{"formula": "the gas-phase ligand exchange Pt(acac)2 + SiCl4 → Pt(acac)Cl + SiCl3OC(CH3)(CHC(CH3)(O))", "case": "acac: acetylacetonate", "xc": "r²SCAN-D4//ωB97X-D3(BJ)", "remark": "not checked against measurements", "enthalpy of the singlet transition state for step 2 of 2 relative to the separated reactants at 298 K [kJ mol⁻¹]": 76.6}